K4P2O7 (space group C2/c, no. 15) by DFT (r2SCAN) -> average volume per atom 17.0 Å³ per atom
Pa2As3Se (space group P4/nmm, no. 129) by DFT (r2SCAN) -> average volume per atom 22.3 Å³ per atom
CaBiO2Cl (space group R-3m, no. 166) by r2SCAN+rVV10 -> average volume per atom 20.7 Å³ per atom
SrAl2SiC3 (space group P42/mmc, no. 131) by DFT (r2SCAN) -> average volume per atom 12.9 Å³ per atom